Simulation summary

TaTe₃ [P2₁/m], neutral tellurium vacancy (VTe) (site 5 of 6), 32-atom cell by r2SCAN+D3(BJ) (remark: doubtful: the moment doesn't fit the electron count, so bands are partly filled on this k-mesh) -> net spin moment of the cell 1.292 μB, largest spin moment on one atom 0.316 μB
Cu₂InBS₄ [I4̄], phosphorus dopant on a sulfur site (PS), 1 in 20 by PBEsol+D3(BJ) (remark: doubtful: the moment doesn't fit the electron count, so bands are partly filled on this k-mesh) -> net spin moment of the cell 0.824 μB, largest spin moment on one atom 0.122 μB
Sc₂V₂O₇ [C2/m], manganese dopant on a scandium site (Mn_Sc), 1 in 6 by r2SCAN meta-GGA -> net spin moment of the cell 10 μB, largest spin moment on one atom 4.132 μB
hexagonal GeSb4Te7 [P-3m1], Co substituting for Ge, 1 in 4 by rVV10 (remark: doubtful: the moment doesn't fit the electron count, so bands are partly filled on this k-mesh) -> net spin moment of the cell 2.732 μB, largest spin moment on one atom 1.867 μB
LuTaO₄ (lutetium tantalate) [P2₁/c], neutral native tantalum interstitial (Taᵢ), 48-atom cell by DFT (PBEsol) -> net spin moment of the cell 0.992 μB, largest spin moment on one atom 0.172 μB
YAlO₃ (yttrium orthoaluminate) [R3̄c], neutral aluminum vacancy (VAl), 40-atom cell by TM -> net spin moment of the cell 3.001 μB, largest spin moment on one atom 0.311 μB
Sr₂CeO₄ (distrontium cerate) [Pbam], sodium dopant on a strontium site (NaSr), 1 in 8 by EV93 -> net spin moment of the cell 1 μB, largest spin moment on one atom 0.082 μB
Hf₂TiCrN₄ [I4̄m2], tungsten dopant on a chromium site (WCr), 1 in 4 by HSE06 hybrid DFT (remark: doubtful) -> net spin moment of the cell 9.081 μB
URuGa [P31m], neutral ruthenium vacancy (VRu) (next to 3 Ga and 6 U), 27-atom cell by DFT (PBEsol) (remark: doubtful) -> net spin moment of the cell 0.505 μB
LiNbO3-type magnesium titanate [R3c], manganese dopant on a titanium site (MnTi), 12.5% Mn by TASK -> net spin moment of the cell 3 μB, largest spin moment on one atom 3.051 μB
ilmenite zinc metastannate, rhenium dopant on a zinc site (ReZn), 1 in 8 by r2SCAN meta-GGA -> net spin moment of the cell 3 μB
cubic magnesium germanide, niobium dopant on a magnesium site (NbMg), 1 in 32 by DFT (PBEsol) (remark: doubtful: the moment doesn't fit the electron count, so bands are partly filled on this k-mesh) -> net spin moment of the cell 1.296 μB, largest spin moment on one atom 0.538 μB
MgZnO2 [P4/nmm], Cu substituting for Zn, 1 in 8 by r2SCAN+D3(BJ) -> net spin moment of the cell 1 μB, largest spin moment on one atom 0.669 μB
Nb₂Mn₃Pt [R3̄m], neutral manganese-on-platinum antisite defect (MnPt), 24-atom cell by DFT (PBEsol) (remark: doubtful) -> net spin moment of the cell 1.581 μB
Rb₂VCl₅Br [I4mm], chromium dopant on a vanadium site (Cr_V), 1 in 4 by r2SCAN meta-GGA -> net spin moment of the cell 5 μB
SrReO₃ [C2/m], vanadium dopant on a rhenium site, 1 in 6 by mTASK -> net spin moment of the cell 2 μB, largest spin moment on one atom 1.118 μB
InGaPAs [R3m], neutral As vacancy (site 2 of 4), 48-atom cell by DFT (PBEsol) (remark: doubtful: the moment doesn't fit the electron count, so bands are partly filled on this k-mesh) -> net spin moment of the cell 0.750 μB, largest spin moment on one atom 0.065 μB
Mn23C6 [Fm-3m] by r2SCAN meta-GGA (remark: doubtful) -> net spin moment of the cell 21.35 μB, largest spin moment on one atom 3.123 μB
BaMoO4 [C2/c], As substituting for Mo, 1 in 4 by DFT-LDA -> net spin moment of the cell 1 μB, largest spin moment on one atom 0.174 μB
C40 chromium disilicide [P6₂22], bismuth dopant on a silicon site (BiSi), 1 in 18 by optB86b-vdW -> net spin moment of the cell 0.937 μB, largest spin moment on one atom 0.197 μB
Ga₈Te₂Se₅S [P1], bismuth dopant on a tellurium site (BiTe) (site 2 of 2), 1 in 4 by rVV10 (remark: doubtful: the moment doesn't fit the electron count, so bands are partly filled on this k-mesh) -> net spin moment of the cell 0.556 μB, largest spin moment on one atom 0.127 μB
Ruddlesden-Popper Ba2ZrO4 [I4/mmm], Ta substituting for Zr, 1 in 5 by r2SCAN meta-GGA (remark: doubtful) -> net spin moment of the cell 0.111 μB, largest spin moment on one atom 0.025 μB
stannite Cu₂HgGeS₄ [I4̄2m], palladium dopant on a copper site (PdCu), 1 in 8 by DFT (PBEsol) (remark: doubtful) -> net spin moment of the cell 0.263 μB, largest spin moment on one atom 0.092 μB
Rh₅PtNi₂ [I4/mmm], neutral nickel vacancy (VNi), 32-atom cell by HSE12 (remark: doubtful: the run may have ended in a false, metastable or unconverged electronic or spin state) -> net spin moment of the cell 20.26 μB, largest spin moment on one atom 1.474 μB
Ru₂Co₂PtAl₅ [P4mm], neutral cobalt vacancy (VCo) (14-fold site), 40-atom cell by BEEF-vdW (remark: doubtful) -> net spin moment of the cell 0.900 μB, largest spin moment on one atom 0.483 μB
Ba₆Ni₅O₁₅ [R32], lutetium dopant on a barium site (LuBa) (8-fold site), 1 in 6 by SCAN -> net spin moment of the cell 5 μB, largest spin moment on one atom 1.875 μB
NiPtO₃ [R3̄], sulfur dopant on an oxygen site (SO), 1 in 24 by DFT (PBEsol) (remark: not the ground state) -> net spin moment of the cell 15.98 μB, largest spin moment on one atom 1.482 μB
CsAgC₂ [P4₂/mmc], arsenic dopant on a carbon site (AsC), 1 in 16 by DFT (PBEsol) -> net spin moment of the cell 1 μB, largest spin moment on one atom 0.236 μB
InGa₅S₆ [P3m1], zinc dopant on an indium site (ZnIn), 1 in 4 by r2SCAN+D3(BJ) (remark: doubtful) -> net spin moment of the cell 1 μB
LiNbO3-type zinc metatitanate [R3c], copper dopant on a zinc site (CuZn), 1 in 8 by SCAN+rVV10 -> net spin moment of the cell 1 μB, largest spin moment on one atom 0.689 μB
H4MnPO5F [P-1], Fe substituting for Mn, 1 in 4 by MGGAC -> net spin moment of the cell 18.92 μB, largest spin moment on one atom 4.629 μB
Ca₂Al₂O₅ (dicalcium aluminate) [Ima2], copper dopant on a calcium site (CuCa), 1 in 8 by DFT (PBEsol) -> net spin moment of the cell 1 μB, largest spin moment on one atom 0.576 μB